Formula; System; Theory; Remark; Formation energy of the 0 charge state [eV]; Formation energy of the -1 charge state [eV]
interstitial H near the interface of SiO2 on Si(001) subjected to 1.5% biaxial compressive strain; 1.4 Å into the amorphous SiO2 from interface 1, bonded to 1 Si at charge +1, bonded to 1 O at charge -1, Fermi level at the VBM of Si, against H2 molecules; HSE06 hybrid DFT; "one site in one model; its rebonding leaves an atom further out short of a bond; the H stays a proton, with its electrons on the stack's own atoms; not checked against measurements"; 0.85; 1.93